First-principles data

Crystal, Space group, Case, Method, Remark, Result
alpha-quartz silicon(IV) oxide, -, "Zr_Si-Zr_Si pair, spin magnetic moments of 0 and 1 μB in charge states 0 and -1, respectively, metastable in charge state 0", HISS, the same atoms are lower as another defect; the pair isn't bound at some charges; such values missed their lab check, "Franck–Condon shift d_FC in charge state 0, from the geometry of charge state -1 1.98 eV; mean number of phonons emitted (Huang–Rhys factor) on relaxing in charge state 0 from the charge -1 geometry 74; effective vibrational energy ħΩ of the charge 0 state along the 0/-1 configuration coordinate 23 meV; Franck–Condon shift d_FC in charge state -1, from the geometry of charge state 0 1.88 eV; mean number of phonons emitted (Huang–Rhys factor) on relaxing in charge state -1 from the charge 0 geometry 54; effective vibrational energy ħΩ of the charge -1 state along the 0/-1 configuration coordinate 30 meV"
4H-SiC, P63mc, "Si on C's site next to interstitial F, on the quasi-cubic site of C, net spin 0 μB at charge +3 and 1 μB at charge +2", DD-r2SCAN, one charge is never the lowest (negative U); such values missed their lab check, "Franck–Condon shift d_FC in charge state +3, from the geometry of charge state +2 1.52 eV; mean number of phonons emitted (Huang–Rhys factor) on relaxing in charge state +3 from the charge +2 geometry 31; effective vibrational energy ħΩ of the charge +3 state along the +3/+2 configuration coordinate 47 meV; effective vibrational energy ħΩ of the charge +2 state along the +3/+2 configuration coordinate 39 meV"
indium gallium zinc oxide, "P2/m, no. 10", "V_Ga-Hf_In pair, cation-ordered model, 6-fold O-coordinated In site, mean neighbour distance 2.19 Å, spin moment 1 μB at charge -1 and 0 μB at charge -2", HISS, such values missed their lab check, "Franck–Condon shift d_FC in charge state -1, from the geometry of charge state -2 1.30 eV; mean number of phonons emitted (Huang–Rhys factor) on relaxing in charge state -1 from the charge -2 geometry 50; effective vibrational energy ħΩ of the charge -1 state along the -1/-2 configuration coordinate 22 meV; Franck–Condon shift d_FC in charge state -2, from the geometry of charge state -1 1.49 eV; mean number of phonons emitted (Huang–Rhys factor) on relaxing in charge state -2 from the charge -1 geometry 44; effective vibrational energy ħΩ of the charge -2 state along the -1/-2 configuration coordinate 30 meV"
diamond cubic elemental silicon, -, "Te_Si-Bi_Si pair, total spin moment of 0 μB in the +1 charge state and 1 μB in the 0 charge state", DD-r2SCAN, it has rearranged away from the named sites; such values missed their lab check, "Franck–Condon shift d_FC in charge state +1, from the geometry of charge state 0 0.04 eV; mean number of phonons emitted (Huang–Rhys factor) on relaxing in charge state +1 from the charge 0 geometry 1.8; effective vibrational energy ħΩ of the charge +1 state along the +1/0 configuration coordinate 23 meV; Franck–Condon shift d_FC in charge state 0, from the geometry of charge state +1 0.04 eV; mean number of phonons emitted (Huang–Rhys factor) on relaxing in charge state 0 from the charge +1 geometry 1.6; effective vibrational energy ħΩ of the charge 0 state along the +1/0 configuration coordinate 22 meV"
rhombohedral perovskite lanthanum aluminium oxide, -, "vanadium substituting for aluminum, total spin moment of 0 μB in the +2 charge state and 1 μB in the +1 charge state", DFT-r2SCAN, such values missed their lab check, "Franck–Condon shift d_FC in charge state +2, from the geometry of charge state +1 0.82 eV; mean number of phonons emitted (Huang–Rhys factor) on relaxing in charge state +2 from the charge +1 geometry 17; effective vibrational energy ħΩ of the charge +2 state along the +2/+1 configuration coordinate 39 meV; Franck–Condon shift d_FC in charge state +1, from the geometry of charge state +2 0.83 eV; mean number of phonons emitted (Huang–Rhys factor) on relaxing in charge state +1 from the charge +2 geometry 17; effective vibrational energy ħΩ of the charge +1 state along the +2/+1 configuration coordinate 40 meV"
monoclinic hafnium(IV) oxide, -, "V_O-Sc_Hf pair, O site surrounded by 4 Hf atoms averaging 2.20 Å away, m_tot(q = -1) = 0 μB, m_tot(q = -2) = 1 μB", DFT-r2SCAN, the pair isn't bound at some charges; one charge would lose its carrier to a band; such values missed their lab check, "Franck–Condon shift d_FC in charge state -1, from the geometry of charge state -2 0.68 eV; mean number of phonons emitted (Huang–Rhys factor) on relaxing in charge state -1 from the charge -2 geometry 17; effective vibrational energy ħΩ of the charge -1 state along the -1/-2 configuration coordinate 29 meV; effective vibrational energy ħΩ of the charge -2 state along the -1/-2 configuration coordinate 26 meV"
wurtzite zinc monoxide, -, "Mo_Zn, total spin moment of 1 μB in the +3 charge state and 2 μB in the +2 charge state", DD-r2SCAN, such values missed their lab check, "Franck–Condon shift d_FC in charge state +3, from the geometry of charge state +2 1.04 eV; mean number of phonons emitted (Huang–Rhys factor) on relaxing in charge state +3 from the charge +2 geometry 29; effective vibrational energy ħΩ of the charge +3 state along the +3/+2 configuration coordinate 32 meV; Franck–Condon shift d_FC in charge state +2, from the geometry of charge state +3 1.11 eV; mean number of phonons emitted (Huang–Rhys factor) on relaxing in charge state +2 from the charge +3 geometry 30; effective vibrational energy ħΩ of the charge +2 state along the +3/+2 configuration coordinate 33 meV"
wurtzite gallium mononitride, "P63mc, no. 186", "S_N-Mn_Ga pair, spin magnetic moments of 4 and 5 μB in charge states +1 and 0, respectively, metastable in charge state +1", DFT-HSE06, such values missed their lab check, "Franck–Condon shift d_FC in charge state +1, from the geometry of charge state 0 0.66 eV; mean number of phonons emitted (Huang–Rhys factor) on relaxing in charge state +1 from the charge 0 geometry 13; effective vibrational energy ħΩ of the charge +1 state along the +1/0 configuration coordinate 44 meV; Franck–Condon shift d_FC in charge state 0, from the geometry of charge state +1 0.74 eV; mean number of phonons emitted (Huang–Rhys factor) on relaxing in charge state 0 from the charge +1 geometry 15; effective vibrational energy ħΩ of the charge 0 state along the +1/0 configuration coordinate 44 meV"
rutile TiO2, P42/mnm, "Hg on Ti's site, net spin 1 μB at charge +1 and 0 μB at charge 0", DD-r2SCAN, one charge is never the lowest (negative U); depends on the cell's size; such values missed their lab check, "Franck–Condon shift d_FC in charge state +1, from the geometry of charge state 0 0.85 eV; mean number of phonons emitted (Huang–Rhys factor) on relaxing in charge state +1 from the charge 0 geometry 20; effective vibrational energy ħΩ of the charge +1 state along the +1/0 configuration coordinate 35 meV; Franck–Condon shift d_FC in charge state 0, from the geometry of charge state +1 0.91 eV; mean number of phonons emitted (Huang–Rhys factor) on relaxing in charge state 0 from the charge +1 geometry 21; effective vibrational energy ħΩ of the charge 0 state along the +1/0 configuration coordinate 35 meV"
bixbyite diindium trioxide, -, "V_In-N_O pair, In site surrounded by 6 O atoms averaging 2.19 Å away, m_tot(q = +2) = 0 μB, m_tot(q = +1) = 1 μB", DFT-r2SCAN, it has rearranged away from the named sites; one charge is never the lowest (negative U); from an extrapolated curve; such values missed their lab check, "Franck–Condon shift d_FC in charge state +1, from the geometry of charge state +2 1.32 eV; mean number of phonons emitted (Huang–Rhys factor) on relaxing in charge state +1 from the charge +2 geometry 34"
rutile germanium(IV) oxide, "P42/mnm, no. 136", "Cd_Ge, total spin moment of 1 μB in the -1 charge state and 0 μB in the -2 charge state", DD-r2SCAN, such values missed their lab check, "Franck–Condon shift d_FC in charge state -1, from the geometry of charge state -2 0.76 eV; mean number of phonons emitted (Huang–Rhys factor) on relaxing in charge state -1 from the charge -2 geometry 11; effective vibrational energy ħΩ of the charge -1 state along the -1/-2 configuration coordinate 62 meV; Franck–Condon shift d_FC in charge state -2, from the geometry of charge state -1 0.82 eV; mean number of phonons emitted (Huang–Rhys factor) on relaxing in charge state -2 from the charge -1 geometry 11; effective vibrational energy ħΩ of the charge -2 state along the -1/-2 configuration coordinate 65 meV"
fluorite calcium difluoride, -, "La_Ca, total spin moment of 0 μB in the +1 charge state and 1 μB in the 0 charge state", DFT-r2SCAN, from an extrapolated curve; such values missed their lab check, "Franck–Condon shift d_FC in charge state 0, from the geometry of charge state +1 1.47 eV; mean number of phonons emitted (Huang–Rhys factor) on relaxing in charge state 0 from the charge +1 geometry 36"
β-Si3N4, P63/m, "C on Si's site next to C on Si's site, net spin 1 μB at charge -1 and 0 μB at charge -2, in a metastable form at charge -1", DD-r2SCAN, one charge is never the lowest (negative U); such values missed their lab check, "Franck–Condon shift d_FC in charge state -1, from the geometry of charge state -2 0.89 eV; mean number of phonons emitted (Huang–Rhys factor) on relaxing in charge state -1 from the charge -2 geometry 11; effective vibrational energy ħΩ of the charge -1 state along the -1/-2 configuration coordinate 75 meV; Franck–Condon shift d_FC in charge state -2, from the geometry of charge state -1 0.96 eV; mean number of phonons emitted (Huang–Rhys factor) on relaxing in charge state -2 from the charge -1 geometry 11; effective vibrational energy ħΩ of the charge -2 state along the -1/-2 configuration coordinate 82 meV"
monoclinic zirconium(IV) oxide, "P21/c, no. 14", "Pd_Zr, total spin moment of 0 μB in the 0 charge state and 1 μB in the -1 charge state", DFT-HSE06, such values missed their lab check, "Franck–Condon shift d_FC in charge state 0, from the geometry of charge state -1 1.18 eV; mean number of phonons emitted (Huang–Rhys factor) on relaxing in charge state 0 from the charge -1 geometry 22; effective vibrational energy ħΩ of the charge 0 state along the 0/-1 configuration coordinate 49 meV; Franck–Condon shift d_FC in charge state -1, from the geometry of charge state 0 1.25 eV; mean number of phonons emitted (Huang–Rhys factor) on relaxing in charge state -1 from the charge 0 geometry 25; effective vibrational energy ħΩ of the charge -1 state along the 0/-1 configuration coordinate 44 meV"
beta-Ga2O3, C2/m, "Hf on Ga's site next to a vacancy of O, on the Ga site with 6 O neighbours at a mean 2.00 Å and the O site with 4 Ga neighbours at a mean 2.01 Å, net spin 1 μB at charge +2 and 0 μB at charge +1, in a metastable form at charge +2 and +1", DD-r2SCAN, one charge is never the lowest (negative U); the pair isn't bound at some charges; such values missed their lab check, "Franck–Condon shift d_FC in charge state +2, from the geometry of charge state +1 1.30 eV; mean number of phonons emitted (Huang–Rhys factor) on relaxing in charge state +2 from the charge +1 geometry 47; effective vibrational energy ħΩ of the charge +2 state along the +2/+1 configuration coordinate 23 meV; Franck–Condon shift d_FC in charge state +1, from the geometry of charge state +2 1.30 eV; mean number of phonons emitted (Huang–Rhys factor) on relaxing in charge state +1 from the charge +2 geometry 42; effective vibrational energy ħΩ of the charge +1 state along the +2/+1 configuration coordinate 26 meV"
hexagonal La2O3, P-3m1, "Ni on La's site, net spin 1 μB at charge -2 and 0 μB at charge -3", DD-r2SCAN, it has rearranged away from the named sites; a lower electronic state was found; such values missed their lab check, "Franck–Condon shift d_FC in charge state -2, from the geometry of charge state -3 1.26 eV; mean number of phonons emitted (Huang–Rhys factor) on relaxing in charge state -2 from the charge -3 geometry 48; effective vibrational energy ħΩ of the charge -2 state along the -2/-3 configuration coordinate 22 meV; Franck–Condon shift d_FC in charge state -3, from the geometry of charge state -2 1.61 eV; mean number of phonons emitted (Huang–Rhys factor) on relaxing in charge state -3 from the charge -2 geometry 63; effective vibrational energy ħΩ of the charge -3 state along the -2/-3 configuration coordinate 22 meV"
α-aluminum(III) oxide, "R-3c, no. 167", "Ag_i, total spin moment of 0 μB in the +1 charge state and 1 μB in the 0 charge state", HISS, the same atoms are lower as another defect; one charge is never the lowest (negative U); such values missed their lab check, "Franck–Condon shift d_FC in charge state +1, from the geometry of charge state 0 1.71 eV; mean number of phonons emitted (Huang–Rhys factor) on relaxing in charge state +1 from the charge 0 geometry 52; effective vibrational energy ħΩ of the charge +1 state along the +1/0 configuration coordinate 27 meV; effective vibrational energy ħΩ of the charge 0 state along the +1/0 configuration coordinate 34 meV; PL FWHM (0 K, hole capture, initial charge 0) 0.63 eV"
zinc-blende gallium monoarsenide, -, "V_As-Sn_Ga pair, total spin moment of 0 μB in the +2 charge state and 1 μB in the +1 charge state", DFT-r2SCAN, one charge is never the lowest (negative U); such values missed their lab check, "Franck–Condon shift d_FC in charge state +2, from the geometry of charge state +1 0.33 eV; mean number of phonons emitted (Huang–Rhys factor) on relaxing in charge state +2 from the charge +1 geometry 29; effective vibrational energy ħΩ of the charge +2 state along the +2/+1 configuration coordinate 11 meV; Franck–Condon shift d_FC in charge state +1, from the geometry of charge state +2 0.46 eV; mean number of phonons emitted (Huang–Rhys factor) on relaxing in charge state +1 from the charge +2 geometry 35; effective vibrational energy ħΩ of the charge +1 state along the +2/+1 configuration coordinate 13 meV"
cubic yttrium sesquioxide, "Ia-3, no. 206", "Ni_Y, yttrium site having 6 oxygen neighbours, mean distance 2.28 Å, excess of spin-up over spin-down worth 2 μB at charge -1 and 1 μB at charge -2, charge -2 relaxed to a metastable form", DFT-HSE06, such values missed their lab check, "Franck–Condon shift d_FC in charge state -1, from the geometry of charge state -2 1.89 eV"
wurtzite AlN, P63mc, "Ag on Al's site, net spin 3 μB at charge +1 and 2 μB at charge 0", DFT-HSE06, such values missed their lab check, "Franck–Condon shift d_FC in charge state +1, from the geometry of charge state 0 0.48 eV; mean number of phonons emitted (Huang–Rhys factor) on relaxing in charge state +1 from the charge 0 geometry 8.0; effective vibrational energy ħΩ of the charge +1 state along the +1/0 configuration coordinate 45 meV; Franck–Condon shift d_FC in charge state 0, from the geometry of charge state +1 0.50 eV; mean number of phonons emitted (Huang–Rhys factor) on relaxing in charge state 0 from the charge +1 geometry 8.0; effective vibrational energy ħΩ of the charge 0 state along the +1/0 configuration coordinate 47 meV"
tetragonal rutile tin(IV) oxide, -, "V_Sn, total spin moment of 2 μB in the -2 charge state and 1 μB in the -3 charge state", HISS, one charge is never the lowest (negative U); such values missed their lab check, "Franck–Condon shift d_FC in charge state -2, from the geometry of charge state -3 1.40 eV; mean number of phonons emitted (Huang–Rhys factor) on relaxing in charge state -2 from the charge -3 geometry 40; effective vibrational energy ħΩ of the charge -2 state along the -2/-3 configuration coordinate 31 meV; Franck–Condon shift d_FC in charge state -3, from the geometry of charge state -2 1.47 eV; mean number of phonons emitted (Huang–Rhys factor) on relaxing in charge state -3 from the charge -2 geometry 38; effective vibrational energy ħΩ of the charge -3 state along the -2/-3 configuration coordinate 35 meV"
hafnium zirconate, "Pc, no. 7", "Ag_Hf, total spin moment of 0 μB in the -1 charge state and 1 μB in the -2 charge state", DD-r2SCAN, such values missed their lab check, "Franck–Condon shift d_FC in charge state -1, from the geometry of charge state -2 1.02 eV; mean number of phonons emitted (Huang–Rhys factor) on relaxing in charge state -1 from the charge -2 geometry 21; effective vibrational energy ħΩ of the charge -1 state along the -1/-2 configuration coordinate 42 meV; Franck–Condon shift d_FC in charge state -2, from the geometry of charge state -1 1.17 eV; mean number of phonons emitted (Huang–Rhys factor) on relaxing in charge state -2 from the charge -1 geometry 25; effective vibrational energy ħΩ of the charge -2 state along the -1/-2 configuration coordinate 42 meV"
disilicon dinitride oxide, "Cmc21, no. 36", "Sb_Si, total spin moment of 0 μB in the +1 charge state and 1 μB in the 0 charge state", HISS, such values missed their lab check, "Franck–Condon shift d_FC in charge state +1, from the geometry of charge state 0 1.97 eV; mean number of phonons emitted (Huang–Rhys factor) on relaxing in charge state +1 from the charge 0 geometry 63; effective vibrational energy ħΩ of the charge +1 state along the +1/0 configuration coordinate 28 meV; Franck–Condon shift d_FC in charge state 0, from the geometry of charge state +1 1.92 eV; mean number of phonons emitted (Huang–Rhys factor) on relaxing in charge state 0 from the charge +1 geometry 51; effective vibrational energy ħΩ of the charge 0 state along the +1/0 configuration coordinate 34 meV"
zinc-blende InP, F-43m, "interstitial P, net spin 0 μB at charge +1 and 1 μB at charge 0", DFT-HSE06, such values missed their lab check, "Franck–Condon shift d_FC in charge state +1, from the geometry of charge state 0 0.80 eV"